{"formula": "lanthanum platinum silicide (LaPtSi₂)", "sg": "Cmcm, orthorhombic", "xc": "r²SCAN", "number of 3p electrons per silicon atom in filled states": 2.8, "EF-referenced center of mass of the occupied Si 3p partial DOS [eV]": -3.56}
{"formula": "Mg3RuRh2Sn3", "sg": "P-62m", "xc": "r²SCAN", "DOS(EF) [per eV per atom]": 0.41}
{"formula": "PtO₅P", "sg": "C2/c, monoclinic", "xc": "r²SCAN", "magnetization M [μB per atom]": 0.00}
{"formula": "FeRh2", "sg": "Cmmm", "xc": "r²SCAN", "resistivity–mean free path product along the worst axis [×10⁻¹⁶ Ω m²]": 20.5}
{"formula": "zirconium tantalum vanadium oxide (ZrTaVO₆)", "sg": "P4₂nm, tetragonal", "xc": "r²SCAN+U", "average partial charge on zirconium by Bader partitioning [e]": 2.71, "average partial charge on tantalum by Bader partitioning [e]": 3.05, "average partial charge on vanadium by Bader partitioning [e]": 2.01, "average partial charge on oxygen by Bader partitioning [e]": -1.30}
{"formula": "Hf-Mo-Au compound Hf₃Mo₂Au", "sg": "P4/mmm, tetragonal", "xc": "r²SCAN", "shear elastic modulus [GPa]": 49.9, "elastic modulus (E) [GPa]": 136, "Poisson's coefficient ν": 0.36, "volumetric mass density [g/cc]": 13.8, "modulus of hydrostatic compression [GPa]": 162, "universal anisotropy": 0.06}
{"formula": "MnUI6", "sg": "P-31m", "xc": "r²SCAN+U+rVV10", "average partial charge on manganese by Bader partitioning [e]": 1.18, "average partial charge on uranium by Bader partitioning [e]": 1.96, "average partial charge on iodine by Bader partitioning [e]": -0.52}
{"formula": "barium nickel copper silicide (Ba₂Ni₃CuSi₂)", "sg": "P3m1, trigonal", "xc": "r²SCAN", "volume [A^3/atom]": 20.1}
{"formula": "bismuth iron titanium oxide (Bi₂FeTiO₆)", "sg": "P2₁/c, monoclinic", "xc": "r²SCAN+U", "effective electron mass at 3° to the c direction [m_e]": 0.61, "conduction-band effective mass along b [m_e]": 1.4, "effective electron mass at 3° to the a* axis [m_e]": 1.5}
{"formula": "Bi₂La₄PSe", "sg": "P2/m, monoclinic", "xc": "r²SCAN+rVV10", "formation energy [eV/atom]": -1.67}
{"formula": "calcium gallium germanide (Ca₂Ga₃Ge)", "sg": "Cm, monoclinic", "xc": "r²SCAN", "calculated E_gap [eV]": 0.00}
{"formula": "Hf-Rh-Pt compound Hf₄Rh₅Pt", "sg": "C2/m, monoclinic", "xc": "r²SCAN", "shear elastic modulus [GPa]": 74.8, "elastic modulus (E) [GPa]": 200, "Poisson's coefficient ν": 0.34, "volumetric mass density [g/cc]": 14.3, "modulus of hydrostatic compression [GPa]": 207, "universal anisotropy": 0.19}